DFT results

Crystal	Symmetry	Case	Functional	Remark	Result
TaNbCN	P-6m2	-	PBEsol+SOC	-	calculated band gap E_g 0.00 eV
HfZr2SiO8	I-42m	-	MS0	-	average electron effective mass 1.53 mₑ
mercury tin bismuth phosphide HgSnBiP	I2_12_12_1	lattice parameters set to HgSnBiAs values	GGA-PBEsol	doubtful: the average over energy may be far from the value at the Fermi level itself, and can even change the other way	electronic DOS in a window of about ±0.2 eV centered on the Fermi energy 0.204 states/eV per atom
Ta4Nb2Mo	Cmmm	-	TM	-	mean atomic volume 18.0 Å³/atom
aluminum tin selenide Al2SnSe	I-42d	-	GGA-PBEsol	-	lowest optical-branch frequency at the BZ center (negative for an imaginary mode) 59.23 1/cm
BaPt2BAs	I4mm	-	GGA-PBEsol	-	heat of formation -0.51 eV/atom
CuGa3As2Te2	P-4m2	-	optB88-vdW	doubtful: it includes the strain energy of another functional's geometry	heat of formation -0.28 eV/atom
ZrSnPtS4Se2	Cm	-	SCAN+rVV10	-	average electron effective mass 0.68 mₑ
calcium zirconium phosphide CaZrP	P4/nmm	-	GGA-PBEsol	-	calculated band gap E_g 0.00 eV
Sr2Al4Te5Se3	P1	-	GGA-PBEsol	-	mean atomic volume 29.7 Å³/atom
cadmium tin oxide Cd2Sn3O8	C2/m	at 6 gigapascals	r²SCAN	-	lowest optical-branch frequency at the BZ center (negative for an imaginary mode) 101.6 1/cm; average ε_∞ 3.938; n_avg (long-wavelength limit, mean over directions) 1.984
HfRuFe4 intermetallic	F-43m	-	GGA-PBEsol	-	electronic DOS in a window of about ±0.2 eV centered on the Fermi energy 1.331 states/eV per atom; spin polarization ratio near the Fermi energy -21.34 %; arithmetic mean of the Voigt and Reuss shear moduli 96.22 GPa; VRH Young's modulus 243.9 GPa; elastic stiffness coefficient c11 280.1 GPa; elastic stiffness coefficient c12 122.1 GPa